DFT results

Task: estimate the MACE-MPA-0 (machine-learned potential) result for AgCd₂GaO₄ (Aem2, No. 39).
Answer: E_form -1.20 eV per atom

Task: estimate the r2SCAN result for RuSeTeTi₆ (P-6, No. 174).
Answer: E_form -0.60 eV per atom

Q: What does LAK give for TaPt6Ge (P4/mmm) (remark: doubtful: it includes the strain energy of another functional's geometry)?
A: The E_form is -0.42 eV per atom.

Task: estimate the r2SCAN result for ordered GaAs₀.₄Sb₀.₆ (I-4m2, No. 119).
Answer: E_form -0.29 eV per atom

Task: estimate the PBEsol result for FeNi₂Te₄ (C2/m, No. 12).
Answer: E_form -0.20 eV per atom

Q: What does r2SCAN give for Cr3Ge (Fm-3m)?
A: The E_form is 0.02 eV per atom.

Task: estimate the PBEsol result for Ta3B4 (Immm).
Answer: E_form -0.83 eV per atom

Task: estimate the PET-MAD-S 1.6 (machine-learned potential) result for CHfTi (P4/nmm, No. 129).
Answer: E_form -0.38 eV per atom

Task: estimate the SOGGA11 result for NbV3Ge8 (Immm) (remark: doubtful: it includes the strain energy of another functional's geometry).
Answer: E_form -0.26 eV per atom

Task: estimate the SCAN result for Rh4Cu2In2BC (I4/mmm) (remark: doubtful: it includes the strain energy of another functional's geometry).
Answer: E_form -0.17 eV per atom

Q: What does PET-OMat-S (machine-learned potential) give for AuMgPtTa (I-4m2, No. 119)?
A: The E_form is -0.50 eV per atom.

Q: What does r2SCAN give for Cd₅Mg₂STe₆ (Cm, No. 8)?
A: The E_form is -0.74 eV per atom.